DFT results

* KFeI4 (P4/nbm), transition: Néel: r²SCAN+rVV10 fit to orders, Monte Carlo Néel point from a spin-model fit to magnetic orders 126 K